compound, functional, work of separation [J/m^2], shortest interatomic distance across the interface [Å], dipole potential step across the interface [eV]
F-43m InP (110) covered by P42/mnm MgF2 (110), r²SCAN+rVV10, 0.313, 2.37, -0.00102